Computed values

Formula & System & Functional & Remark & Φn(top interface) − Φn(stoichiometric top interface) [eV] \\
\hline
short-circuited TiN(111)/Al0.67Sc0.33N(0001)/TiN(111) capacitor with a wurtzite film and Ti-terminated electrodes & 8 cation planes thick, ordered alloy with zigzag chains of the rarer cation, rock-salt TiN strained to fit the film, single domain, with Si in place of all the outermost cations at its top interface, polarized toward the top interface & r²SCAN+rVV10 & not checked against measurements; the electrode is strained by up to 5.6% & 0.12 \\